First-principles data

hybrid DFT (HSE06) predicts that Ti4WO11 (Pmm2, orthorhombic) has a magnetic moment of 0.00 μ_B/atom. r2SCAN+U predicts that W3TeO12 (P1, triclinic) has a V/N of 12.6 Å^3/atom. DFT (r2SCAN) predicts that Fe3O2(O2)3 (R-3m) has a crystal density of 4.22 g/cm3, an energy relative to the most stable decomposition products of 312 meV per atom, a cohesive energy of the solid of 4.19 eV atom⁻¹ and a DOS at E_F of 0.21 per eV per atom. hybrid DFT (HSE06) predicts that tetragonal scheelite BiVO4 (I41/a) has a valence-band N_v*K* at the HSE06 level of 6.5, a smallest principal hole effective mass (HSE06) of 1.07 mₑ, a HSE06-calculated hole mass m_h along the highest-mass direction of 1.62 mₑ, a minimum vertical separation between the two highest valence bands near the VBM (HSE06) of 0.63 eV, an assured N_v*K* for holes (HSE06) of 6.5 and an assured valence-band density of states effective mass at the HSE06 level of 4.19 mₑ. hybrid DFT (HSE06) gives AlReO4 (C2/m, monoclinic) a computed E_g^dir of 1.06 eV. Experimentally, TaB2 (hexagonal, P6/mmm) has a formation enthalpy of -209.2 kJ/mol (298 K). DFT (PBEsol) gives TaB2 (R-3m, rhombohedral) a formation energy from the elements of -0.72 eV atom⁻¹. hybrid DFT (HSE06) gives KGa(CN2)2 (I4/mcm, tetragonal) a computed VBM–CBM gap of 4.39 eV. In the lab, PbTe (Fm-3m) shows a density of 8.16 g/cm³ (300 K) and a cohesive energy of 465 kJ/mol (heats of formation). r2SCAN+rVV10 predicts that rock-salt PbTe (Fm-3m, cubic) has a crystal density of 8.13 g/cm3 and a cohesive energy of the solid of 3.29 eV atom⁻¹. DFT (r2SCAN) predicts that Nb2MoSe (P4/nmm, tetragonal) (species: O2) has a negative of the reaction energy for O2 uptake of 8.72 eV per molecule and a gravimetric O2 uptake in the first step of 1.1 %. DFT (r2SCAN) predicts that Ni4O5 (I4/m) has a shear modulus of elasticity of 78 GPa and a Young's modulus E of 200 GPa. DFT (r2SCAN) predicts that the (1 0 3) surface plane of ZrNb2C3 (Immm, orthorhombic) has a surface energy of 1.59 J/m^2. DFT (r2SCAN) predicts that the (100) surface of RhIr3O8 (Cmmm) has a work function Φ of 6.11 eV. optB86b-vdW predicts that TaWSe (P4/nmm, tetragonal) has a formation energy from the elements of -0.29 eV atom⁻¹. r2SCANh predicts that Hg2SnSiP4 (I-4) has a magnetic moment of 0.00 μ_B/atom. r2SCANh predicts that AuAl5S8 (F-43m, cubic) has a V/N of 18.3 Å^3/atom. r2SCAN+U gives VMoO5F (P-1, triclinic) a K_0 of 36 GPa. DFT (r2SCAN) predicts that LaTeS (P4/nmm, tetragonal) has a computed VBM–CBM gap of 0.00 eV. Boltzmann equation in r2SCAN+U gives AgCu3O2 (Cmce, orthorhombic) (temperature: 300) an average lattice thermal conductivity at 300 K from the Boltzmann transport equation with r2SCAN+U of 1.45 W m⁻¹ K⁻¹, a κ_lat along the lowest-conductivity axis (T = 300 K, BTE, r²SCAN+U) of 1.28 W m⁻¹ K⁻¹, a ratio of maximum to minimum directional lattice thermal conductivity at 300 K from the Boltzmann transport equation with r2SCAN+U of 1.40, a mean phonon Γ/ω at 300 K (r2SCAN+U BTE) of 5.46 % and a relative contribution of phonon coherences to the lattice thermal conductivity at 300 K (BTE, r2SCAN+U) of 16.70 %. phonons alone in PBEsol, at 300 K, with spin-orbit coupling gives PtTe2 (P-3m1) an intrinsic (phonon-limited) resistivity ρ_e-ph at T = 300 K with spin-orbit coupling (SOC) of 20.89 uOhm cm and an electron λ_mfp (300 K, with SOC) of 9.2 nm. r2SCAN, Reuss's bound at 300 K gives Mg3HfNi8Ga4 (Pmmm, orthorhombic) a bulk modulus in the Reuss approximation at T = 300 K from the r2SCAN meta-GGA of 135.1 GPa. phonons alone in r2SCAN, at 300 K predicts that HfNbBi2 (P4mm) has a r2SCAN electron mean free path at 300 K of 17.9 nm. Boltzmann equation in the hybrid HSE06 predicts that SnGeSi2 (I-42d, tetragonal) has a relative coherence contribution to the lattice thermal conductivity at 300 K (HSE06) of 0.00 %, a lattice thermal conductivity anisotropy ratio κ_max/κ_min at 300 K (BTE, HSE06) of 1.12, a lattice thermal conductivity along the least conductive direction at 300 K (BTE, HSE06) of 52.78 W m⁻¹ K⁻¹, a mean fractional phonon linewidth ⟨Γ/ω⟩ at T = 300 K from HSE06 of 0.2 % and a HSE06-BTE ⟨κ_l⟩ at 300 K of 56.99 W m⁻¹ K⁻¹. AMSET without the carriers' screening of phonons (r2SCAN's bands fitted to HSE06's, with spin-orbit coupling) predicts that Bi4CuSnIr7Se11 (R3, rhombohedral) (temperature: 600, bands: hse06, carriers: electrons, doping: 19) has an n-type carrier mobility at 600 K computed with AMSET of 27 cm² V⁻¹ s⁻¹, an electron mobility μ_e at 600 K along the second-highest-mobility axis (AMSET) of 24 cm² V⁻¹ s⁻¹, a relative contribution of polar optical phonons to electron scattering in the pure crystal at 600 K of 97 %, an intrinsic electron–polar-phonon scattering rate at 600 K of 67.8 per ps, a μ_e (n = 10¹⁹ cm⁻³, 600 K, AMSET) of 24 cm² V⁻¹ s⁻¹ and an electrical conductivity σ calculated with AMSET for 10¹⁹ cm⁻³ electron doping at 600 K of 39 S/cm. vdW-DF-cx predicts that BiPdSbO6 (P312, trigonal) has a magnetic moment of 0.00 μ_B/atom. DD-r2SCANH with spin-orbit coupling predicts that Cs2In2O3 (Pnc2, orthorhombic) has a DD-r2SCANH minimum direct gap minus fundamental gap of 0.00 eV. HSE06, on the structure from r2SCAN gives Gd5Sc3O12 (P2_1/c, monoclinic) an ion-clamped dielectric constant of 4.18. DFT (r2SCAN) predicts that CsAlO2 (Fd-3m) has a formation energy from the elements of -2.79 eV atom⁻¹. DFT (r2SCAN) predicts that ScIn3S6 (R3, rhombohedral) has a magnetic moment of 0.00 μ_B/atom. r2SCAN+rVV10 gives the (01-13) surface plane of TiNb2 (P-3m1, trigonal) a surface energy of 2.48 J/m^2. DFT (r2SCAN) predicts that the (0001) surface of Li5Cu2Al2 (P-3m1) has a work function Φ of 2.70 eV. DFT (r2SCAN) predicts that Ni6GeSi (Fm-3m, cubic) has a formation energy from the elements of -0.34 eV atom⁻¹. r2SCAN+rVV10 gives BeCl2 (I-42d, tetragonal) an a-axis lattice thermal conductivity at 300 K (r2SCAN, phonon BTE) of 4.53 W m⁻¹ K⁻¹, a phonon thermal conductivity along b at 300 K from r²SCAN Boltzmann transport calculations of 4.53 W m⁻¹ K⁻¹, a c-axis κ_lat at 300 K from first-principles Boltzmann transport (r²SCAN) of 6.10 W m⁻¹ K⁻¹, a Λ_50 at 300 K (phonon BTE, r2SCAN) of 14.7 nm, an isotopically pure average lattice thermal conductivity at 300 K (r2SCAN, BTE) of 5.19 W m⁻¹ K⁻¹ and a four-phonon scattering rate of heat-carrying phonons normalized to their total rate at 300 K (Boltzmann equation, r2SCAN functional) of 10.0 %.